Formula	Space group	Case	Method	Remark	Result
LaBaNO	Pmc2_1	neutral fluorine in an interstitial position, 32-atom simulation cell	r2SCAN meta-GGA	-	computed E_gap (HOMO-LUMO) 0.000 eV
Au3Ag3Ga	P63/m	-	r2SCAN meta-GGA	-	density of states within about 0.4 eV of the Fermi energy 0.265 states/eV per atom
ordered Sn0.2Ge0.8Se0.8Te0.2	R3m	-	PET-MAD-S 1.6 (machine-learned potential)	-	E_form -0.18 eV atom⁻¹
Ca3W2N6	I4/mmm	-	HSE06 hybrid DFT	-	density of states within about 0.4 eV of the Fermi energy 0.055 states/eV per atom
Zn2HgS3	P3m1	(11-20) surface plane, slab thickness = 5.8 Å	DFT-LDA	-	surface energy σ 0.63 J m⁻²
Pd2BaS4	P2_1/m	substitutional antimony impurity at the sulfur site (next to 1 S), 1 out of 16	DD-RSH-CAM	doubtful: the run may have ended in a false, metastable or unconverged electronic or spin state	computed maximum gap around the Fermi energy 0.516 eV; computed E_gap (HOMO-LUMO) 0.000 eV; highest spin moment of any atom 0.290 Bohr magnetons
Ni8CuAu	C2/m	-	DFT (PBEsol)	doubtful: it relaxed to a cell whose proportions differ from the given one's by over 8%	energy relative to the composition-weighted average of Ni4Cu and Ni4Au in their Immm forms 0.121 meV per atom; VRH Poisson's ratio 0.326; vL (polycrystal) 5.487 km/s; transverse sound velocity vt of the polycrystalline aggregate 2.788 km/s; θD from elastic constants 416.1 K
NiPdIr2	R-3m	-	MACE-MPA-0 (machine-learned potential)	-	E_form 0.06 eV atom⁻¹